Computed values

crystal & symmetry & system & method & remark & result \\
\hline
tetragonal Zr$_3$TiN$_4$ (100) surface & I4/mmm & 4.5-Å-thick slab & r²SCAN & - & electron work function 2.5 eV \\
monoclinic FeRu$_3$P$_4$ & C2 & - & HSE & - & formation energy per atom -0.3 eV/atom \\
Zn2Al3MnS8 & R-3m & - & GGA-PBEsol & - & near-Fermi-level density of states (DOS, window half-width ≈ 0.4 eV) 0.241 states/eV per atom; spin polarisation near the Fermi level -67.79 %; maximum spin magnetic moment on a single atom 2.065 Bohr magnetons \\
monoclinic Ba$_3$In$_2$Ge$_4$ & C2/m & point defect Sb$_{\mathrm{Ge}}$ (next to 3 In), 1 of 12 replaced & optB88-vdW & doubtful: it includes the strain energy of another functional's geometry & ΔE$_{sub}$ -0.3 eV \\
monoclinic HfZr$_2$S$_2$Te$_2$Se$_2$ & Cm & - & r2SCAN+D3(BJ) & - & mean atomic volume 27 Å³ per atom \\
AgP$_2$VS$_6$ & - & point defect Mg$_{\mathrm{P}}$ in a sheet, 1 of 4 replaced & r2SCAN+D3(BJ)-ATM & not the ground state; doubtful & theoretical maximum gap around the Fermi energy 0.344 eV \\
Ba4Mg5La & P4/mmm & (110) surface, 11.8 Å film & HSE & doubtful: it includes the strain energy of another functional's geometry & surface energy σ 0.5 J/m2 \\
hexagonal GeC (germanium carbide) & P$\bar{6}$m2 & point defect Si$_{\mathrm{Ge}}$ (3-fold site), 1 of 16 replaced & r²SCAN & - & lattice constant a 3.209 angstrom; c lattice constant 10.79 angstrom; average of the 3 shortest interatomic distances from the doping site 1.904 angstrom; change in average atomic volume -0.769 % \\